Calculated properties

| Crystal | System | Functional | Remark | ²H QCC (C_Q) [MHz] | η (EFG) |
|---|---|---|---|---|---|
| amorphous indium-zinc oxide (1:1 In:Zn) | H atom (of a hydroxyl; nearest O at 1.002 and 1.71 Å; its O has Zn at 1.90 Å (which has 4 O), Zn at 2.03 Å (4 O), In at 2.35 Å (5 O)) at interstitial H (charge +1; as a hydroxyl; nearest metals Zn at 2.5 Å, Zn at 2.5 Å, In at 2.7 Å, In at 3.0 Å and In at 3.0 Å) | LAK on r2SCAN geometries | such values missed their lab check, which had only other elements; a learned potential made the glass | 0.186 | 0.01 |
| amorphous indium-gallium oxide (1:5 In:Ga) | H atom (of a hydroxyl; nearest O at 0.979 and 1.77 Å; its O has Ga at 2.02 Å (which has 5 O), In at 2.11 Å (5 O)) at interstitial H (charge -1; as a hydroxyl; nearest metals Ga at 2.4 Å, Ga at 2.5 Å, In at 2.6 Å, Ga at 3.0 Å and Ga at 3.1 Å) | LAK on r2SCAN geometries | such values missed their lab check, which had only other elements; a learned potential made the glass; metals trap two of the electrons, and in HSE06 such forms are almost never as stable as charge +1 | 0.244 | 0.09 |
| amorphous In-Ga-Zn-O (In:Ga:Zn = 2:1:2) | H atom (neighbours Ga at 1.52 Å (which has 3 O), In at 2.15 Å (5 O); nearest O at 2.23 and 2.49 Å) at an O vacancy with one H 3.5 Å away (charge -1; as H on metal; the missing O was bonded to 1 In, 1 Ga and 1 Zn; the metals nearest to the vacant site are Zn at 1.7 Å, In at 1.9 Å, In at 2.4 Å, Zn at 3.3 Å and In at 3.4 Å) | r2SCAN | such values missed their lab check, which had only other elements; a learned potential made the glass; it may ionize in a larger cell; metals trap two of the electrons, and in HSE06 such forms are almost never as stable as charge +1 | 0.101 | 0.13 |
| amorphous In-Ga-Zn-O (In:Ga:Zn = 1:4:1) | H atom (neighbours Zn at 1.67 Å (which has 4 O), In at 1.82 Å (5 O); nearest O at 2.44 and 2.55 Å) at interstitial H (charge -1; as H on metal; nearest metals Zn at 1.7 Å, In at 1.8 Å, Ga at 2.8 Å, Ga at 2.9 Å and Ga at 3.4 Å) | r2SCAN | such values missed their lab check, which had only other elements; a learned potential made the glass; usually not the lowest form at this charge | 0.077 | 0.17 |
| amorphous In-Ga-Zn-O (In:Ga:Zn = 1:3:2) | H atom (neighbours Ga at 1.56 Å (which has 3 O), Zn at 1.96 Å (4 O), Zn at 2.07 Å (5 O); nearest O at 2.53 and 2.56 Å) at an O vacancy holding two H (charge +2; as one H on metal and a hydroxyl; the missing O was bonded to 2 Ga and 2 Zn; nearest metals Zn at 1.5 Å, Ga at 1.9 Å, Zn at 2.2 Å, Ga at 2.3 Å and Ga at 3.3 Å) | HSE06 on r2SCAN geometries | such values missed their lab check, which had only other elements; a learned potential made the glass | 0.081 | 0.32 |
| amorphous Ga-Zn oxide (Ga:Zn = 1:5) | H atom (neighbours Zn at 1.74 Å (which has 4 O), Zn at 1.76 Å (4 O); nearest O at 2.64 and 2.65 Å) at an O vacancy with one H 2.3 Å away (charge -1; as H on metal; the missing O was bonded to 2 Ga and 1 Zn; the metals nearest to the vacant site are Ga at 1.6 Å, Ga at 1.8 Å, Zn at 2.5 Å, Zn at 2.9 Å and Zn at 3.3 Å) | r2SCAN | such values missed their lab check, which had only other elements; a learned potential made the glass; metals trap two of the electrons, and in HSE06 such forms are almost never as stable as charge +1 | 0.061 | 0.08 |
| amorphous In-Ga-Zn-O (In:Ga:Zn = 1:3:6) | H atom (of a hydroxyl; nearest O at 0.974 and 1.82 Å; its O has Zn at 1.95 Å (which has 4 O), Zn at 2.02 Å (4 O), Zn at 2.30 Å (5 O)) at interstitial H (charge -1; as a hydroxyl; nearest metals Zn at 2.6 Å, Zn at 2.6 Å, Zn at 2.6 Å, Ga at 2.7 Å and Zn at 2.7 Å) | LAK on r2SCAN geometries | such values missed their lab check, which had only other elements; a learned potential made the glass; metals trap two of the electrons, and in HSE06 such forms are almost never as stable as charge +1; includes a lasting rearrangement of the glass | 0.258 | 0.06 |
| glassy Ga2O3 | H atom (neighbours Ga at 1.53 Å (which has 3 O); nearest O at 2.65 and 2.73 Å) at an O vacancy holding one H (charge -1; as H on metal; the missing O was bonded to 3 Ga; nearest metals Ga at 1.9 Å, Ga at 1.9 Å, Ga at 2.0 Å, Ga at 2.6 Å and Ga at 3.2 Å) | r2SCAN | such values missed their lab check, which had only other elements; a learned potential made the glass; metals trap two of the electrons | 0.090 | 0.05 |
| amorphous In-Ga-Zn oxide (In:Ga:Zn = 5:1:3) | H atom (neighbours Zn at 1.67 Å (which has 4 O), In at 2.11 Å (5 O); nearest O at 2.63 and 2.79 Å) at an O vacancy holding one H (charge -1; as H on metal; the missing O was bonded to 2 In, 1 Ga and 1 Zn; nearest metals Ga at 1.8 Å, In at 2.1 Å, In at 2.2 Å, Zn at 2.2 Å and In at 3.5 Å) | LAK on r2SCAN geometries | such values missed their lab check, which had only other elements; a learned potential made the glass; it may ionize in a larger cell; metals trap two of the electrons, and in HSE06 such forms are almost never as stable as charge +1 | 0.064 | 0.08 |
| amorphous indium-zinc oxide (2:1 In:Zn) | H atom (of a hydroxyl; nearest O at 0.969 and 2.12 Å; its O has Zn at 2.05 Å (which has 5 O), In at 2.20 Å (6 O)) at interstitial H (charge +1; as a hydroxyl; nearest metals Zn at 2.4 Å, In at 2.6 Å, In at 2.8 Å, In at 2.8 Å and In at 3.4 Å) | r2SCAN | such values missed their lab check, which had only other elements; a learned potential made the glass; includes a lasting rearrangement of the glass | 0.293 | 0.02 |
| amorphous indium-gallium oxide (2:1 In:Ga) | H atom (neighbours In at 1.85 Å (which has 5 O), In at 1.92 Å (5 O); nearest O at 2.82 and 2.83 Å) at an O vacancy holding one H (charge -1; as H on metal; the missing O was bonded to 2 In and 1 Ga; nearest metals In at 1.9 Å, In at 2.0 Å, Ga at 2.8 Å, In at 3.4 Å and In at 3.4 Å) | LAK on r2SCAN geometries | such values missed their lab check, which had only other elements; a learned potential made the glass; it may ionize in a larger cell; metals trap two of the electrons, and in HSE06 such forms are almost never as stable as charge +1; includes a lasting rearrangement of the glass | 0.069 | 0.11 |
| amorphous indium-zinc oxide (1:5 In:Zn) | H atom (of a hydroxyl; nearest O at 1.022 and 1.55 Å; its O has Zn at 1.93 Å (which has 4 O), Zn at 1.93 Å (4 O)) at interstitial H (charge -1; as a hydroxyl; nearest metals Zn at 2.4 Å, Zn at 2.6 Å, Zn at 2.7 Å, Zn at 2.9 Å and Zn at 3.0 Å) | HSE06 on r2SCAN geometries | such values missed their lab check, which had only other elements; a learned potential made the glass; it may ionize in a larger cell; metals trap two of the electrons, and in HSE06 such forms are almost never as stable as charge +1 | 0.146 | 0.05 |
| amorphous gallium-zinc oxide (1:2 Ga:Zn) | H atom (of a hydroxyl; nearest O at 1.027 and 1.45 Å; its O has Zn at 1.91 Å (which has 4 O), Zn at 2.03 Å (4 O), Zn at 2.19 Å (5 O)) at interstitial H (charge -1; as a hydroxyl; nearest metals Zn at 2.2 Å, Zn at 2.4 Å, Zn at 2.5 Å, Zn at 2.6 Å and Zn at 2.7 Å) | LAK on r2SCAN geometries | such values missed their lab check, which had only other elements; a learned potential made the glass; metals trap two of the electrons, and in HSE06 such forms are almost never as stable as charge +1; includes a lasting rearrangement of the glass | 0.128 | 0.18 |
| amorphous gallium-zinc oxide (5:1 Ga:Zn) | H atom (neighbours Ga at 1.71 Å (which has 5 O), Ga at 1.82 Å (4 O); nearest O at 2.40 and 2.58 Å) at an O vacancy holding two H (charge 0; as two H on metals; the missing O was bonded to 3 Ga; nearest metals Ga at 1.7 Å, Ga at 1.9 Å, Ga at 2.1 Å, Zn at 2.9 Å and Ga at 3.0 Å) | LAK on r2SCAN geometries | such values missed their lab check, which had only other elements; a learned potential made the glass; the sign means little, as η is near 1 | -0.038 | 0.98 |
| amorphous In-Ga-Zn-O (In:Ga:Zn = 4:1:1) | H atom (of a hydroxyl; nearest O at 0.971 and 2.30 Å; its O has Ga at 1.93 Å (which has 5 O), In at 2.25 Å (6 O)) at interstitial H (charge +1; as a hydroxyl; nearest metals Ga at 2.3 Å, Ga at 2.6 Å, In at 2.7 Å, Zn at 3.2 Å and In at 3.2 Å) | LAK on r2SCAN geometries | such values missed their lab check, which had only other elements; a learned potential made the glass | 0.283 | 0.08 |
| amorphous In-Ga-Zn-O (In:Ga:Zn = 5:1:6) | H atom (neighbours In at 1.79 Å (which has 4 O); nearest O at 2.47 and 2.52 Å) at an O vacancy with one H 2.7 Å away (charge -1; as H on metal; the missing O was bonded to 2 In and 2 Zn; the metals nearest to the vacant site are In at 1.7 Å, Zn at 1.9 Å, In at 2.0 Å, Zn at 2.7 Å and Ga at 3.6 Å) | HSE06 on r2SCAN geometries | such values missed their lab check, which had only other elements; a learned potential made the glass; it may ionize in a larger cell; metals trap two of the electrons, and in HSE06 such forms are almost never as stable as charge +1 | 0.044 | 0.13 |
| amorphous indium-zinc oxide (1:2 In:Zn) | H atom (neighbours Zn at 1.63 Å (which has 4 O), Zn at 1.71 Å (3 O); nearest O at 2.51 and 2.55 Å) at interstitial H (charge -1; as H on metal; nearest metals Zn at 1.6 Å, Zn at 1.7 Å, In at 2.8 Å, Zn at 2.8 Å and Zn at 3.3 Å) | r2SCAN | such values missed their lab check, which had only other elements; a learned potential made the glass; usually not the lowest form at this charge | 0.044 | 0.81 |
| amorphous In-Ga-Zn-O (In:Ga:Zn = 1:1:2) | H atom (of a hydroxyl; nearest O at 1.020 and 1.52 Å; its O has Zn at 1.96 Å (which has 4 O), Zn at 2.00 Å (5 O), In at 2.29 Å (6 O)) at interstitial H (charge +1; as a hydroxyl; nearest metals Zn at 2.4 Å, Zn at 2.4 Å, Zn at 2.5 Å, In at 2.7 Å and Zn at 2.8 Å) | LAK on r2SCAN geometries | such values missed their lab check, which had only other elements; a learned potential made the glass; includes a lasting rearrangement of the glass | 0.143 | 0.06 |
| amorphous indium-zinc oxide (1:3 In:Zn) | H atom (of a hydroxyl; nearest O at 0.978 and 1.75 Å; its O has Zn at 1.99 Å (which has 4 O), In at 2.22 Å (4 O), Zn at 2.42 Å (5 O)) at interstitial H (charge -1; as a hydroxyl; nearest metals Zn at 2.5 Å, In at 2.5 Å, Zn at 2.6 Å, In at 2.7 Å and Zn at 2.7 Å) | HSE06 on r2SCAN geometries | such values missed their lab check, which had only other elements; a learned potential made the glass; it may ionize in a larger cell; metals trap two of the electrons, and in HSE06 such forms are almost never as stable as charge +1 | 0.249 | 0.03 |
| amorphous In-Ga-Zn-O (In:Ga:Zn = 2:1:1) | H atom (neighbours In at 1.87 Å (which has 5 O), In at 1.94 Å (4 O); nearest O at 2.62 and 2.74 Å) at an O vacancy with one H 2.2 Å away (charge -1; as H on metal; the missing O was bonded to 1 In and 2 Ga; the metals nearest to the vacant site are Ga at 1.0 Å, Ga at 1.8 Å, In at 2.7 Å, In at 3.0 Å and Zn at 3.4 Å) | LAK on r2SCAN geometries | such values missed their lab check, which had only other elements; a learned potential made the glass; metals trap two of the electrons, and in HSE06 such forms are almost never as stable as charge +1 | 0.064 | 0.14 |
| amorphous Ga-Zn oxide (Ga:Zn = 2:1) | H atom (neighbours Ga at 1.55 Å (which has 3 O); nearest O at 2.54 and 2.67 Å) at interstitial H (charge -1; as H on metal; nearest metals Ga at 1.5 Å, Zn at 2.4 Å, Ga at 2.5 Å, Ga at 2.9 Å and Ga at 3.3 Å) | HSE06 on r2SCAN geometries | such values missed their lab check, which had only other elements; a learned potential made the glass; usually not the lowest form at this charge | 0.079 | 0.03 |
| amorphous In-Ga-Zn-O (In:Ga:Zn = 10:1:1) | H atom (neighbours In at 1.76 Å (which has 4 O), In at 2.23 Å (5 O); nearest O at 2.58 and 2.93 Å) at an O vacancy holding one H (charge +1; as H on metal; the missing O was bonded to 2 In and 1 Ga; nearest metals In at 1.8 Å, In at 2.2 Å, Ga at 2.8 Å, In at 3.2 Å and In at 3.6 Å) | LAK on r2SCAN geometries | such values missed their lab check, which had only other elements; a learned potential made the glass | 0.059 | 0.18 |
| amorphous In-Ga-Zn oxide (In:Ga:Zn = 3:1:2) | H atom (neighbours Zn at 1.67 Å (which has 3 O), In at 1.87 Å (5 O); nearest O at 2.31 and 2.60 Å) at an O vacancy with one H 4.0 Å away (charge -1; as H on metal; the missing O was bonded to 2 In and 2 Zn; the metals nearest to the vacant site are In at 1.3 Å, In at 1.7 Å, In at 2.8 Å, Zn at 3.8 Å and Ga at 3.8 Å) | r2SCAN | such values missed their lab check, which had only other elements; a learned potential made the glass; metals trap two of the electrons, and in HSE06 such forms are almost never as stable as charge +1 | 0.076 | 0.15 |
| amorphous In-Ga-Zn-O (In:Ga:Zn = 2:3:1) | H atom (neighbours In at 1.89 Å (which has 4 O), In at 1.90 Å (4 O); nearest O at 2.74 and 2.79 Å) at an O vacancy holding one H (charge -1; as H on metal; the missing O was bonded to 3 In; nearest metals In at 1.8 Å, In at 2.3 Å, In at 2.5 Å, Zn at 2.9 Å and Ga at 3.0 Å) | HSE06 on r2SCAN geometries | such values missed their lab check, which had only other elements; a learned potential made the glass; metals trap two of the electrons, and in HSE06 such forms are almost never as stable as charge +1 | 0.054 | 0.44 |